Within r²SCAN with semicore states, an O atom (bonded to 3 Ga at 1.83 to 2.08 Å) in a-InGaZnO (In:Ga:Zn = 1:2:1) (undefected host, quenched structure no. 2) (remark: such values missed their lab check; a learned potential made the glass) is found to have a quadrupole coupling C_Q of ¹⁷O of 5.54 MHz.
Within LAK on r²SCAN geometries, an O atom (bonded to 2 In and 1 Ga at 1.81 to 2.20 Å) in amorphous InGaZnO4 of low density (4.75 g/cm³) (defect-free, quenched sample 2) (remark: such values missed their lab check; a learned potential made the glass) is found to have a quadrupole coupling C_Q of ¹⁷O of 3.99 MHz.
Within LAK on r²SCAN geometries, an O atom (bonded to 3 Ga; 3.88 Å from the defect) at interstitial H (charge +1; as a hydroxyl; nearest metals Ga at 2.4 Å, Ga at 2.4 Å, In at 2.9 Å, In at 3.1 Å and Ga at 3.1 Å) in a-InGaZnO (In:Ga:Zn = 2:2:1) (remark: such values missed their lab check; a learned potential made the glass) is found to have a quadrupole coupling C_Q of ¹⁷O of 5.54 MHz.
An O atom (bonded to 2 Ga and 2 Zn; to 2 Ga and 1 Zn without the defect; 3.02 Å from the defect) at interstitial H (charge -1; as a hydroxyl; nearest metals Ga at 2.4 Å, Zn at 2.4 Å, Zn at 2.6 Å, Zn at 2.7 Å and Zn at 2.9 Å) in a-InGaZnO (In:Ga:Zn = 2:1:2) was studied in LAK on r²SCAN geometries (remark: such values missed their lab check; a learned potential made the glass; metals trap two of the electrons, and in HSE06 such forms are almost never as stable as charge +1; includes a lasting rearrangement of the glass), where its quadrupole coupling C_Q of ¹⁷O equals 3.77 MHz.
Within LAK on r²SCAN geometries, an O atom (bonded to 1 Ga and 2 Zn at 1.83 to 1.94 Å) in a-InGaZnO (In:Ga:Zn = 1:3:6) (undefected host, quenched structure no. 3) (remark: such values missed their lab check; a learned potential made the glass) is found to have a quadrupole coupling C_Q of ¹⁷O of 4.94 MHz.
An O atom (bonded to 2 In and 1 Zn; 3.03 Å from the defect) at an O vacancy (charge 0; the missing O was bonded to 2 In and 1 Ga; nearest metals In at 2.0 Å, In at 2.4 Å, Ga at 2.6 Å, Zn at 3.1 Å and In at 3.8 Å) in a-InGaZnO (In:Ga:Zn = 1:1:2) was studied in DFT (r2SCAN) (remark: such values missed their lab check; a learned potential made the glass), where its quadrupole coupling C_Q of ¹⁷O equals 6.11 MHz and its field-gradient asymmetry η equals 0.45.
An O atom (bonded to 3 In and 1 Zn; 3.83 Å from the defect) at an O vacancy holding one H (charge -1; as H on metal; the missing O was bonded to 4 In; nearest metals In at 1.7 Å, In at 2.2 Å, In at 2.3 Å, In at 2.6 Å and In at 3.7 Å) in amorphous In-Ga-Zn oxide (In:Ga:Zn = 5:1:6) was studied in DFT (r2SCAN) (remark: such values missed their lab check; a learned potential made the glass; it may ionize in a larger cell; metals trap two of the electrons, and in HSE06 such forms are almost never as stable as charge +1), where its quadrupole coupling C_Q of ¹⁷O equals 0.77 MHz and its field-gradient asymmetry η equals 0.42.
An O atom (bonded to 3 In; 3.14 Å from the defect) at an O vacancy (charge 0; the missing O was bonded to 2 In and 1 Ga; nearest metals In at 1.7 Å, In at 1.8 Å, Ga at 2.4 Å, In at 3.0 Å and Ga at 3.4 Å) in a-InGaZnO (In:Ga:Zn = 3:2:1) was studied in DFT (r2SCAN) (remark: such values missed their lab check; a learned potential made the glass; the sign means little, as η is near 1), where its quadrupole coupling C_Q of ¹⁷O equals 4.69 MHz and its field-gradient asymmetry η equals 0.95.